First-principles data

Compound	Symmetry	System	Method	Result	experimental value
monoclinic hafnia	P21/c, No. 14	-	HISS+SOC	computed VBM–CBM gap 6.52 eV	band gap 6.0 eV (monoclinic, approximate)
orthorhombic sodium aluminum hydride	Cmcm, No. 63	constrained to the NaGaH4 lattice	r²SCAN	nearest-neighbor distance averaged over all atoms 1.728 Å; mean Al-site bond distance (CN = 4) 1.621 Å	-
monoclinic BiZn3I3	Pm, No. 6	-	PBEsol	Debye temperature derived from elastic moduli 133.5 K	-
orthorhombic Ge2SiN4	Imma, No. 74	-1.5% biaxial strain parallel to (001)	PBEsol	E_strained − E_unstrained 6.158 meV per atom; mean in-plane stress (negative in compression) -7.176 GPa	-
cubic Ni7Ge	Fm-3m, No. 225	-	LDA	magnetic moment 0.28 μ_B/atom	-
Mg3Zn3S2Se4	Cm	-	r²SCAN	cell volume per atom 23.3 A^3/atom	-
cubic PdCaF6	Fm-3m, No. 225	(111) plane strained biaxially by +3%, remaining dimensions unchanged	PBEsol	total (electronic + ionic) dielectric constant 5.9	-
tetragonal barium disulfide	I4/mcm, No. 140	(001) plane strained biaxially by +1.5%, remaining dimensions unchanged	PET-OMAD-S (machine-learned potential)	E_strained − E_unstrained 3.715 meV per atom; mean in-plane stress (negative in compression) 1.449 GPa	-